Simulation summary

r2SCAN+rVV10 run on pseudomorphic Pd on Zn(0001) (remark: this method missed its lab check on wetting; this method wrongly makes the bulk metal magnetic) finished: ΔE_f (ML 1) per atom vs. unstrained bulk metal, negative for wetting = 0.15 eV, ΔE per atom for adding monolayer 2 from unstrained bulk metal = 0.15 eV, ΔE per atom for adding monolayer 3 from unstrained bulk metal = 0.17 eV, formation energy of the first monolayer per unit area, from the bulk metal and the bare substrate = 0.40 J/m2
HSE06 run on V_O+2H complex in a-InGaZnO (In:Ga:Zn = 2:3:1) (remark: a learned potential made the glass; not checked against measurements) finished: σ(ΔE) over sites per H for vacancy filling from H2(g), q_empty = 0, q_filled = 0, E_F = E_CBM = 0.18 eV, σ(ΔE) over sites per H for vacancy filling from H2(g), q_empty = +2, q_filled = 0, E_F = E_CBM = 0.43 eV
rev-vdW-DF2 on r2SCAN+rVV10 geometries run on organosilicate glass (SiCOH) with CH3/Si = 1 (Si22C22O33H66 model), reaction Si-O + HBr → Si-Br + H-O of one molecule with one Si-O bond, representative scissile bond of 1.63 Å, attacked Si center bearing 3 O and 1 C, departing O 2-fold coordinated by Si with a bond angle of 130° (remark: the same calculation in r2SCAN+rVV10 missed its lab check on reaction energies; the glass is a bond-switching model) finished: ΔE_rxn (vs. free molecule + empty glass, negative = favourable) = 0.46 eV
r2SCAN run on amorphous indium-zinc oxide (1:5 In:Zn), O atom (bonded to 1 In and 2 Zn; to 1 In and 3 Zn without the defect; 2.92 Å from the defect) at an O vacancy holding two H (charge +2; as one H on metal and a hydroxyl; the missing O was bonded to 1 In and 3 Zn; nearest metals Zn at 1.9 Å, Zn at 2.2 Å, In at 2.3 Å, Zn at 2.8 Å and Zn at 3.1 Å) (remark: not checked against measurements; a learned potential made the glass; without the cell's charged background, about 0.2 eV higher per unit of positive charge; with the core hole its sign may differ) finished: initial-state O 1s binding energy relative to the average for oxygen in the defect-free film = 0.04 eV, ΔE_B(O 1s, initial state) with respect to the same site in the defect-free cell = 0.13 eV
HSE06 on r2SCAN geometries run on amorphous indium-zinc oxide (1:3 In:Zn), Zn atom (bonded to 4 O at 1.93 to 2.10 Å), no defects, quench #4 (remark: such values missed their lab check; a learned potential made the glass) finished: ⁶⁷Zn quadrupole coupling C_Q (eQV_zz/h) = -22.3 MHz
rev-vdW-DF2 run on H in place of one Si atom 2.5 Å below the Ni/Si-terminated NiSi(111) surface, axes b < a < c, H sits at the side of the vacancy, whose formation is included (remark: this method missed its lab check on pure metals) finished: substitution energy (H taken from gaseous ½ H2, Si returned to solid Si) = 1.88 eV, segregation energy E_seg with respect to the same type of site at a depth of 4.9 Å (negative if this site is favoured) = 0.21 eV
rev-vdW-DF2 run on single Pd atom on suspended single-layer 1H-TaS2 with one V_S in the top face, at the site where it settles coming from above (remark: the same calculation in r2SCAN+rVV10 missed its lab check) finished: height above the mid-plane of the sheet = 1.64 Å
scalar-relativistic r2SCAN run on two-atom system of uncharged K and Sr in free space, lowest state found, a positive value means Sr is the positive end of the dipole finished: electric dipole moment at an internuclear distance of 0.6 Å = 0.11 D, electric dipole moment at an internuclear distance of 0.7 Å = 0.07 D, electric dipole moment at an internuclear distance of 0.8 Å = 0.96 D, electric dipole moment at an internuclear distance of 0.9 Å = 0.94 D, electric dipole moment at an internuclear distance of 1 Å = 1.17 D, electric dipole moment at an internuclear distance of 1.1 Å = -0.29 D
ωB97M-V/SMD//B3LYP-D4 with 12 explicit outer waters plus a DLPNO-CCSD(T) correction found without them run on the aqueous equilibrium [In(NH3)(H2O)5]³⁺ + NH3 ⇌ [In(NH3)2(H2O)4]³⁺ + H2O (remark: the same calculation in ωB97M-V/SMD missed its lab check; the method's mean absolute error on like measurements is 2.3 log units) finished: log K for binding at 25 °C = 2.5
LC-ωPBE-D3(BJ)/SMD//B3LYP-D4 run on formation of Ga(OH)2(OOH)(H2O) and In(OH)3(H2O) from H2O2 and In(OH)2(OGa(OH)2(H2O))(H2O) in aqueous solution, 1 M in pure H2O, no dissociation, no explicit solvent waters (remark: checked against only a few measurements) finished: reaction Gibbs energy Δ_rG at 25 °C = 46.6 kJ mol⁻¹
r2SCAN+rVV10 run on wurtzite AlN co-doped with Mg (8.33% of cation sites) and Ti (8.33% of cation sites), (0001) film, biaxial strain ε = 0%, one quasi-random cation arrangement in an Al40Mg4Ti4N48 cell finished: mean Bader charge on Al atoms = 2.50 e, mean Bader charge on Mg atoms = 1.69 e, mean Bader charge on Ti atoms = 2.05 e, mean Bader charge on N atoms = -2.39 e
transition-state theory on r2SCAN+rVV10 run on bare Ru(0001), reaction Hf(NO3)4 → HfN4O12* (with its ring open) at a full inhibitor layer of aniline (bound by aniline → C6H6N* + ½ H2; 1.9 per nm²), less one molecule per cell,, 1.57 nm² cell, gas at 10 Pa (remark: not checked against measurements; from a constrained structure, not a true saddle; with estimated vibrations) finished: log10 γ (γ = reaction probability per collision) at 250 °C = 0.0
harmonic transition-state theory on optB88-vdW//rev-vdW-DF2 run on CH3N(a) → CH3(a) + N(a) on NiAl(110)-Al/Ni (remark: the same calculation in rev-vdW-DF2 missed its lab check on barriers) finished: 200 °C forward rate constant, log10(k/s⁻¹) = -6.8, 300 °C forward rate constant, log10(k/s⁻¹) = -3.2, 400 °C forward rate constant, log10(k/s⁻¹) = -0.7, log10 k_b (s⁻¹ per site, unit coverages) at 300 °C = 2.1
r2SCAN run on (20-23) twin boundary in WC-type WC (remark: not checked against measurements) finished: specific grain boundary energy = 3.346 J/m2, areal excess volume = 0.12 Å
r2SCAN run on underdense amorphous InGaZnO4 of density 4.75 g/cm³, O atom (bonded to 3 In and 1 Ga at 1.87 to 2.25 Å), no defects, quench #4 (remark: such values missed their lab check; a learned potential made the glass) finished: ¹⁷O quadrupole coupling C_Q (eQV_zz/h) = 2.36 MHz, EFG tensor asymmetry = 0.69
PBEsol ΔSCF on r2SCAN+rVV10 geometries run on hydroxylated α-cristobalite SiO2(101) (single silanols, 4.9 OH/nm²), C atom (in a molecule with no bond to the surface; bonded to N and 2 C; C-N 1.37 Å, C-C 1.40 to 1.41 Å) of intact adsorbed benzotriazole, surface coverage 0.61 nm⁻² (remark: its lab check passed, but had no case like this) finished: C 1s XPS peak position on a binding-energy scale zeroed at the adsorbate-free surface's vacuum level and calibrated with one measured line = 291.42 eV
r2SCAN run on Pd-doped Σ13 (320)[001] symmetric tilt grain boundary in fcc Cu, areal solute density 1/0.69 nm⁻² (remark: this method missed its lab check) finished: ΔE_seg for the most stable segregation site, bulk Cu substitutional reference (negative = attractive) = -0.39 eV
CCSD(T)//ωB97X-D3(BJ) run on removal of OH from gaseous WCl(OH) to leave WCl (remark: not checked against measurements; a ground state's spin is unsure) finished: dissociation energy at 0 K = 5.11 eV
r2SCAN+rVV10 run on freestanding rutile-type TiO2 (P42/mnm) nanosheet with (101) faces and a thickness of 7 cation layers, bare surfaces (remark: not checked against measurements) finished: surface stress component parallel to the 4.58 Å lattice vector (positive = tensile) = 0.47 N/m, surface stress f_⊥ (perpendicular to the 4.58 Å cell edge, positive for tension) = 0.31 N/m, surface shear stress magnitude along the 4.58 Å cell vector = 0.05 N/m
HSE06 on r2SCAN geometries run on amorphous In-Ga-Zn oxide (In:Ga:Zn = 10:1:1), O atom (bonded to 3 In at 2.08 to 2.17 Å), defect-free, quenched sample 3 (remark: such values missed their lab check; a learned potential made the glass) finished: ¹⁷O quadrupole coupling C_Q (eQV_zz/h) = 3.37 MHz
PBE0-D3(BJ) run on gas-phase reaction LaCl2(NEt2) → LaCl2 + NEt2 finished: La-N bond length to the leaving ligand in the reactant = 2.201 Å, Wiberg-Mayer bond order to the leaving group (total) = 1.11, reciprocal of the compliance constant of the bond that breaks = 223 N/m, q_Bader(leaving ligand) in the reactant = -0.56 e, unrelaxed electronic dissociation energy = 379 kJ mol⁻¹
r2SCAN ΔSCF on r2SCAN+rVV10 geometries run on p(2×1)-O/Mo(110) (0.5 ML, threefold hollow), C atom (bonded to 2 O, and to 2 Mo of the surface) of intact adsorbed CO2, surface coverage 0.89 nm⁻² (remark: not checked against measurements) finished: ΔBE(C 1s) vs. C bonded to 2 O in gas-phase CO2, after adding the work function Φ of the adsorbate-free surface = -6.47 eV, initial-state C 1s binding energy shift (vs. C bound to 2 O in gaseous CO2, work function of the adsorbate-free surface added) = -1.08 eV, core-hole screening part of ΔE_B(C 1s) relative to C coordinated by 2 O in CO2(g), with the adsorbate-free work function Φ added = -5.39 eV
PBEsol run on Hf0.5Zr0.5O2 (polar orthorhombic, Pca2_1) co-doped with Ga on 6.25% and Sc on 6.25% of cation sites, with charge-compensating vacancies on 3.12% of the O sublattice, zero pressure, single Hf14Zr14Ga2Sc2O62 SQS realization, uniform (no nucleation or domain walls) switching through the tetragonal phase (remark: not checked against measurements; a more distorted form of the stress-free polar phase is lower; includes an atom's hop to another site) finished: polarization switching barrier = 39.0 meV per formula unit, E_reversed − E_initial (dopants fixed in place) = 28.2 meV per formula unit, half of the polarisation reversal 2P_s along the c-axis = 44.9 μC/cm²
r2SCAN+rVV10 run on Er-doped tetragonal (P42/nmc) ZrO2 with Er on 6.25% of cation sites and compensating vacancies on 1.56% of O sites, σ = 0, single SQS configuration, Zr30Er2O63 (remark: this method missed its lab check) finished: tr(ε^S)/3 (static, relative) = 40.9, lowest principal static dielectric constant at constant strain = 20.7, intermediate principal static κ at fixed strain = 50.5, largest principal static dielectric constant at fixed strain = 51.4
G0W0 from r2SCAN + r2SCAN relaxation energies run on Al7BN8 (space group Cm), Y substitutional on Al, atomically ordered alloy, substitution at the 4b Wyckoff site, 4 neighbouring N atoms, average site–N distance 1.90 Å (remark: the carriers may be the host's own; a charge may not be stable; less sure for a partly filled d or f shell; the host's gap may be too narrow; not converged with the cell's size; not checked against measurements) finished: acceptor ionization energy (1-/0) = 5.04 eV, charge-state transition level (2-/1-) referenced to the VBM = 4.87 eV
transition-state theory on HSE06-D3(BJ)//r2SCAN+rVV10 run on OH-covered Cu2O(100) (5.6 bridging OH per nm²), a model for native Cu oxide, reaction [C2H3O2]* + Ru(EtCp)2 → EtCp* + [C2H3O2]Ru(EtCp)* (Ru(EtCp)2 = bis(ethylcyclopentadienyl)ruthenium) at a full inhibitor layer of acetic acid (bound by AcOH + OH* → C2H3O2* + H2O; 5.6 per nm²), 1.43 nm² supercell, gas pressure 10 Pa (remark: not checked against measurements; a higher saddle may lie on the way; a surface atom is drawn up, over an unknown barrier; no saddle was found; the product can fall back, so it assumes a further step that takes 1 s; the products lie above the transition state; with estimated vibrations) finished: log10 of the net rate per site in s⁻¹ at 150 °C, ignoring competing reactions = -60.1, log10 of the net rate per site in s⁻¹ at 250 °C, ignoring competing reactions = -51.2, log10 of the net rate per site in s⁻¹ at 350 °C, ignoring competing reactions = -45.2
optB88-vdW//r2SCAN+rVV10 run on amorphous HfO2 with 6.7 OH per nm², reaction C3H9Si* + H2O → C3H10OSi + H* at a full inhibitor layer of chlorotrimethylsilane (bound by SiMe3Cl + H* → SiC3H9* + HCl; 2.5 per nm²), 1.19 nm² cell (remark: r2SCAN+rVV10 missed its lab check on layers' densities and losses; one patch of a glass that a learned potential made) finished: activation energy E_a referenced to the adsorbed state = 2.12 eV, transition-state energy relative to the separated reactants = 1.17 eV, reaction energy from the separated reactants to the adsorbed products = -0.35 eV, reaction energy to the fully separated products, referenced to the separated reactants = 0.55 eV, desorption energy of the gaseous by-product = 0.90 eV
PBEsol on HSE06 geometries run on zincblende Si0.5Ge0.5, O in an interstitial position next to H in an interstitial position, an ordered alloy, charge 0, spin 1/2, about Cs symmetry, nucleus: Ge with 4 Si at 2.40 Å, 3.85 Å from the atom with the most spin (remark: this charge is never the stable one) finished: Voronoi atomic spin population ρ = 0.044 electrons
HSE06 run on AlN, Si substitutional on N, charge +1, spin 1, about Cs symmetry, nucleus: N with 4 Al at 1.86 to 1.89 Å, 3.05 Å from the atom with the most spin finished: ¹⁴N principal hyperfine coupling constant (smallest in magnitude) = 2.90 MHz, ¹⁴N A-tensor eigenvalue of intermediate magnitude = 2.96 MHz, largest-magnitude principal value of the ¹⁴N hyperfine tensor = 7.15 MHz, core spin-polarisation contribution to the ¹⁴N Fermi contact term = -1.27 MHz
r2SCAN run on AlAs (space group F-43m), under [100] uniaxial tensile stress finished: separation of the aluminum–arsenic neighbours most extended by the load at 12.5% applied tensile strain = 2.515 Å, separation of the aluminum–arsenic neighbours most extended by the load at 15% applied tensile strain = 2.531 Å, separation of the aluminum–arsenic neighbours most extended by the load at 17.5% applied tensile strain = 2.548 Å, separation of the aluminum–arsenic neighbours most extended by the load at 20% applied tensile strain = 2.568 Å, separation of the aluminum–arsenic neighbours most extended by the load at 22.5% applied tensile strain = 2.588 Å, separation of the aluminum–arsenic neighbours most extended by the load at 25% applied tensile strain = 2.610 Å
transition-state theory on r2SCAN+rVV10 run on NH2/NH-terminated amorphous Si3N4 (4.3 NH2/nm², 4.3 NH/nm²), bis(ethylbenzene)molybdenum adsorbed on a full inhibitor layer of acetic acid (bound by AcOH + NH2* → C2H3O2* + NH3; 4.3 per nm²), 1.16 nm² supercell (remark: not checked against measurements; crowded by its periodic images; one patch of a glass that a learned potential made; the slab has a lower form; with estimated vibrations) finished: Arrhenius activation energy of molecular desorption at 250 °C = 0.85 eV, log10 of the prefactor of molecular desorption in s⁻¹ at 250 °C = 18.4, log10[k_des,mol (s⁻¹)] at 150 °C = 8.3, log10[k_des,mol (s⁻¹)] at 250 °C = 10.3, log10[k_des,mol (s⁻¹)] at 350 °C = 11.6
CCSD(T) with measured sublimation enthalpies and rev-vdW-DF2's formation energy of the solid run on reaction 3 MoCl4(g) + SiHCl3(g) + 7 H2(g) → Mo3Si(s) + 15 HCl(g) finished: Δ_rH(298 K) = -1.04 eV